Simulation summary

Calculations on Ca₂CoO₃ [Immm, orthorhombic] with CHGNet 0.3.0 (machine-learned potential) yield a lowest optical phonon at the zone centre (negative if imaginary) of 98.85 cm⁻¹. Calculations on RuCu [P4mm, tetragonal] with DFT (PBEsol) yield a lowest optical phonon at the zone centre (negative if imaginary) of 89.68 cm⁻¹, a resistivity from phonons at 300 K (in the basal plane) of 16.14 μΩ cm, a resistivity from phonons at 300 K (along c) of 60.98 μΩ cm, an electron-phonon coupling constant λ of 0.870 and an electrons' mean free path at 300 K of 4.085 nm. With optB86b-vdW, we obtain for GeTe [P3m1, trigonal] a lowest optical phonon at the zone centre (negative if imaginary) of 153.5 cm⁻¹. With r2SCAN+D3(BJ), we obtain for VSeBr [P21/m] (at 2 GPa) a net moment of 0.67 μB/atom.